TaPtGa (F-43m) | DFT (LDA) (remark: doubtful) | hole mass (harmonic mean over directions) 0.239 m_e
Ta3ZrVN5 (tantalum zirconium vanadium nitride) (P3m1) | DFT (r2SCAN) | density 11.79 g/cm³ | mean distance to the nearest neighbour 2.189 Å | lattice constant a 2.937 Å | lattice constant c 14.23 Å | mean distance from the Zr site to its 6 nearest neighbours 2.305 Å